First-principles data

According to transition-state theory on RPBE//r2SCAN+rVV10, the reaction NH3(g) → NH2* + H* (dissociative adsorption) at two neighbouring atoms of a step's edge (bare Si and bare Si) on H-covered Si(001)-(2×1) with unrebonded SB step edges, apart from the reacting sites (4.73 nm² supercell) (remark: r2SCAN+rVV10 missed its lab check on barriers; a spin crossing wasn't calculated) has a log10 of the rate constant in s⁻¹ from the adsorbed state at 400 °C of 10.6, a log10 of the rate constant in s⁻¹ from the adsorbed state at 600 °C of 11.1, a log10 of the rate constant in s⁻¹ from the adsorbed state at 800 °C of 11.4 and a log10 of the rate constant in s⁻¹ from the adsorbed state at 1000 °C of 11.7.